Calculated properties

CCSD(T)//PBE0-D3(BJ) predicts that the gas-phase reaction Ga(NMe2)3 + NH3 → Ga(NH2)(NMe2)2 + HNMe2 (remark: not checked against measurements) has a reaction enthalpy ΔH_r at T = 298 K of 0.9 kJ/mol. ωB97M-V//PBE0-D3(BJ) gives the gas-phase reaction InMe2(nPr) → InHMe2 + propene (remark: not checked against measurements) a reaction enthalpy ΔH_r at T = 298 K of 89.5 kJ/mol, a reaction free energy at 298 K and 1 bar of 43 kJ/mol, a reaction free energy at 500 K and 1 bar of 8 kJ/mol and a reaction free energy at 700 K and 1 bar of -26 kJ/mol. r²SCAN-D4//ωB97X-D3(BJ) (ωB97X-V for some structures) predicts that the gas-phase reaction RuO4 + HOSiH2OSiH2OH → RuO3(OSiH2OSiH2OH)(OH) (second reactant: a molecular model of a pair of neighbouring silanols; surface modeled: silica) (remark: not checked against measurements; the new group bends back onto the metal, which a surface may not allow; a species has a lower, rearranged form) has an enthalpy change of the reaction at 298 K of 68.3 kJ/mol. PBE0-D3(BJ) gives the gas-phase reaction Al(acac)I2 → Al(CH3C(O)CHC(CH2)O)I2 + H (acac: acetylacetonate) (remark: not checked against measurements) a reaction enthalpy Δ_rH at T = 298 K of 376.9 kJ/mol and a reaction entropy change, ΔS_r, at 298 K and 1 bar of 117 J/(mol K). ωB97M-V//PBE0-D3(BJ) predicts that the gas-phase reaction TiCp2Cl2 + NH3 → TiCp2Cl(NH2) + HCl (remark: not checked against measurements) has a reaction enthalpy ΔH_r at T = 298 K of 81.4 kJ/mol, a reaction free energy at 298 K and 1 bar of 82 kJ/mol, a reaction free energy at 500 K and 1 bar of 82 kJ/mol and a reaction free energy at 700 K and 1 bar of 81 kJ/mol. optB88-vdW//PBE0-D3(BJ) predicts that the gas-phase reaction Si(CH3)3(N(CH3)2) → Si(CH3)3(N(CH2)(CH3)) + H (remark: not checked against measurements) has a reaction enthalpy Δ_rH at T = 298 K of 366.9 kJ/mol. CCSD(T)//PBE0-D3(BJ) predicts that the gas-phase reaction Ti(vinyl)4 → TiH(vinyl)3 + C2H2 (remark: not checked against measurements) has a reaction enthalpy ΔH_r at T = 298 K of 153.1 kJ/mol. CCSD(T)//PBE0-D3(BJ) gives the gas-phase reaction WO2(OiPr)2 → WO2(OH)(OiPr) + propene (remark: not checked against measurements) a reaction enthalpy ΔH_r at T = 298 K of 74.8 kJ/mol. r²SCAN+rVV10//PBE0-D3(BJ) gives the gas-phase reaction BH2N(C(CH3)(NCH(CH3)2))(CH(CH3)2) → BH2N(C(CH3)(NCHCH3))(CH(CH3)2) + CH3 (remark: not checked against measurements) a reaction enthalpy Δ_rH at T = 298 K of 283.3 kJ/mol. RPBE//PBE0-D3(BJ) gives the gas-phase reaction Si2Cl6 → SiCl2SiCl3 + Cl (remark: not checked against measurements) a reaction enthalpy Δ_rH at T = 298 K of 399.0 kJ/mol. PBE0-D3(BJ) predicts that the gas-phase reaction BiPh3 + HF → BiPh2F + C6H6 (remark: not checked against measurements) has a reaction enthalpy ΔH_r at T = 298 K of -58.3 kJ/mol and a ΔS(298 K, 1 bar) for the reaction of 31 J/(mol K). rev-vdW-DF2//PBE0-D3(BJ) gives the gas-phase reaction AlClF2 → AlF2 + Cl (remark: not checked against measurements) a reaction enthalpy Δ_rH at T = 298 K of 461.8 kJ/mol. r²SCAN-D4//ωB97X-D3(BJ) gives the homogeneous gas reaction in which Ti(CH3)Cl3 and BH3 swap ligands to yield TiH(CH3)Cl2 and BH2Cl (remark: not checked against measurements) an enthalpy change of the reaction at 298 K of 99.5 kJ/mol. optB88-vdW//PBE0-D3(BJ) predicts that the gas-phase reaction SiH3CH3 → CH4 + SiH2 (remark: not checked against measurements) has a reaction enthalpy Δ_rH at T = 298 K of 216.4 kJ/mol. PBE0-D3(BJ) predicts that the gas-phase reaction PH2Cl → PH + HCl (remark: not checked against measurements) has a reaction enthalpy ΔH_r at T = 298 K of 218.6 kJ/mol and a ΔS(298 K, 1 bar) for the reaction of 127 J/(mol K). ωB97M(2)//PBE0-D3(BJ) predicts that the gas-phase reaction MoEt6 → MoHEt5 + C2H4 (remark: not checked against measurements) has a reaction enthalpy ΔH_r at T = 298 K of 59.0 kJ/mol. PBE0-D3(BJ)//ωB97X-D3(BJ) predicts that NbF5 + HCOOH → Nb(HCOO)F4 + HF (gas-phase protonolysis) (remark: the same calculation in ωB97M-V missed its lab check on transition metals' reaction enthalpies) has an enthalpy change of the reaction at 298 K of 13.8 kJ/mol. r²SCAN-D4//PBE0-D3(BJ) gives the gas-phase reaction Al(OtBu)3 + H2O → Al(OH)(OtBu)2 + tBuOH (remark: not checked against measurements) a reaction enthalpy ΔH_r at T = 298 K of 3.1 kJ/mol. CCSD(T)//ωB97X-D3(BJ) gives the gas-phase abstraction PtF6 + CH3 → PtF5 + CH3F (remark: the same calculation in ωB97M-V missed its lab check on transition metals' reaction enthalpies; strong spin-orbit coupling is left out) an enthalpy change of the reaction at 298 K of -278.1 kJ/mol. r²SCAN-D4//PBE0-D3(BJ) gives the gas-phase reaction Ge2H6 + HF → GeH2(GeH3)F + H2 a reaction enthalpy ΔH_r at T = 298 K of -41.9 kJ/mol. PBE0-D3(BJ) predicts that the gas-phase reaction SnCl3(NHtBu) → SnCl3(NH2) + Me2C=CH2 (remark: not checked against measurements) has a reaction enthalpy ΔH_r at T = 298 K of 77.8 kJ/mol and a ΔS(298 K, 1 bar) for the reaction of 194 J/(mol K). CCSD(T)//PBE0-D3(BJ) predicts that the gas-phase reaction AlHMe2 + NH3 → AlHMe(NH2) + CH4 (remark: not checked against measurements) has a reaction enthalpy ΔH_r at T = 298 K of -104.3 kJ/mol. rev-vdW-DF2//PBE0-D3(BJ) predicts that the gas-phase reaction BH2I → BHI + H (remark: not checked against measurements) has a reaction enthalpy Δ_rH at T = 298 K of 425.2 kJ/mol. CCSD(T)//ωB97X-D3(BJ) predicts that NbF5 + HI → NbF4I + HF (gas-phase protonolysis) (remark: the same calculation in ωB97M-V missed its lab check on transition metals' reaction enthalpies) has an enthalpy change of the reaction at 298 K of 35.9 kJ/mol. ωB97M(2)//PBE0-D3(BJ) predicts that the gas-phase reaction Zn(C2H5)(hfac) → Zn + CH3CH2OC(CF3)CHC(CF3)O (hfac: hexafluoroacetylacetonate) (remark: not checked against measurements) has a reaction enthalpy Δ_rH at T = 298 K of 192.0 kJ/mol. r²SCAN-D4//PBE0-D3(BJ) gives the gas-phase reaction Al(NMe2)3 + H2O → Al(NMe2)2(OH) + HNMe2 (remark: not checked against measurements) a reaction enthalpy ΔH_r at T = 298 K of -49.9 kJ/mol. r²SCAN-D4//PBE0-D3(BJ) gives the gas-phase reaction SrCp2 + H2O → SrCp(OH) + CpH (remark: not checked against measurements) a reaction enthalpy ΔH_r at T = 298 K of 64.2 kJ/mol. ωB97M-V//PBE0-D3(BJ) predicts that the gas-phase reaction Ir(EtCp)(cod) + H2O → Ir(OH)(cod) + EtCpH (cod: 1,5-cyclooctadiene) (remark: not checked against measurements) has a reaction enthalpy ΔH_r at T = 298 K of 219.1 kJ/mol, a reaction free energy at 298 K and 1 bar of 203 kJ/mol, a reaction free energy at 500 K and 1 bar of 190 kJ/mol and a reaction free energy at 700 K and 1 bar of 178 kJ/mol. CCSD(T)//ωB97X-D3(BJ) gives SiH3N(CH3)2 + HI → SiH3I + HN(CH3)2 (gas-phase protonolysis) an enthalpy change of the reaction at 298 K of -26.9 kJ/mol. r²SCAN+rVV10//PBE0-D3(BJ) predicts that the gas-phase reaction Al(iPr-amd)I2 → AlHI2 + CH3CH(CH3)NC(CH3)NC(CH3)CH3 (iPr-amd: N,N'-diisopropylacetamidinate) (remark: not checked against measurements) has a reaction enthalpy Δ_rH at T = 298 K of 317.5 kJ/mol. r²SCAN-D4//ωB97X-D3(BJ) gives BCl3 + CH3OH → BCl2OCH3 + HCl (gas-phase protonolysis) an enthalpy change of the reaction at 298 K of -66.9 kJ/mol. ωB97M-V//PBE0-D3(BJ) predicts that the gas-phase reaction Ba(dmap)2 + H2O → Ba(OH)(dmap) + Hdmap (dmap: 1-dimethylamino-2-propoxo) (remark: not checked against measurements) has a reaction enthalpy ΔH_r at T = 298 K of 41.1 kJ/mol, a reaction free energy at 298 K and 1 bar of 22 kJ/mol, a reaction free energy at 500 K and 1 bar of 8 kJ/mol and a reaction free energy at 700 K and 1 bar of -7 kJ/mol.